Calculated properties

crystal & system & method & remark & result \\
\hline
O vacancy near the interface of SiO₂ on both polar faces of 4H-SiC & 3.8 Å from the C-face 4H-SiC (0001̄) interface (interface 2) into the amorphous SiO₂, bonded to 2 Si & DFT-r2SCAN & one site in one model; the same calculation in HSE06 missed its lab check & thermodynamic transition level ε(+2/0) relative to the 4H-SiC valence band maximum 0.94 eV \\
carbon dangling bond back-bonded to three silicon atoms near the interface of Al₂O₃ with the (0001) face of 4H-SiC & 1.1 Å deep in 4H-SiC, interface 2, C-face (0001̄) 4H-SiC/Al₂O₃ & DFT-HSE06 & one site in one model; this method failed its lab check & thermodynamic transition level ε(0/-1) relative to the 4H-SiC valence band maximum 1.27 eV \\